DFT results

At the DFT-PBE level, Sn₂BiTaO₆ (No. 225) (remark: doubtful: the gap is so narrow that the bands may be inverted) shows a directional harmonic mean hole mass ⟨1/m_h*⟩⁻¹ of 0.321 m₀.